DFT results

## Mg2CoAl (P63/mmc)
LDA results
average DOS within approximately ±0.2 eV of the Fermi level: 0.751 states/eV per atom